Computed values

Calculations on Mg4SnGe3N8 in P1, triclinic with DFT (PBEsol) yield a B0 of 146 GPa.
Calculations on RbSrBiBr6 in P312, trigonal with optPBE-vdW yield a B0 of 13 GPa.
With DFT (PBEsol), we obtain for Zr4SiC2S in P-6m2, hexagonal a B0 of 170 GPa.
With PET-OMAD-S (machine-learned potential), we obtain for YAlO3 in P21/m, monoclinic a B0 of 139 GPa. In experiments on YAlO3 (Pnma), the bulk modulus is 200.4 GPa.
Calculations on HgGa2Se2 in R-3m with PET-OMAD-S (machine-learned potential) (remark: doubtful: it relaxed to a cell whose proportions differ from the given one's by over 8%) yield a B0 of 20 GPa.
With DFT (PBEsol), we obtain for MnHfN2 in P3m1, trigonal a B0 of 266 GPa.
Calculations on NiAgIn4 in P4/mmm, tetragonal with DFT (PBEsol) yield a B0 of 75 GPa.
With DFT (PBEsol), we obtain for W2Mo4C5Si in P3m1, trigonal a B0 of 343 GPa.
Calculations on K2TeO4 in I-42m, tetragonal with DFT-LDA yield a B0 of 21 GPa.
Calculations on ordered Ba0.75Sr0.25Sn2 in Pmn21, orthorhombic with DFT (r2SCAN) yield a B0 of 26 GPa.
Calculations on Ru2GaP in P4/mmm, tetragonal with vdW-DF2 yield a B0 of 163 GPa.
With DFT (PBEsol), we obtain for Sr2AuGa3 in P-6m2, hexagonal a B0 of 42 GPa.